{"formula": "Cu_i near the a-Al2O3/a-InGa3Zn2O8 interface", "case": "1.0 Å inside a-InGa3Zn2O8 from interface 2, O coordination number 4 (q = +3) and 2 (q = +1)", "xc": "TASK", "remark": "one site in one model; the glass itself may hold the carrier; includes a wider rearrangement of the stack; the defect moves or rebonds away from this site; not converged with the cell's size", "Fermi level above the amorphous InGa3Zn2O8 VBM at which charge states +3 and +2 have equal formation energy [eV]": 0.27}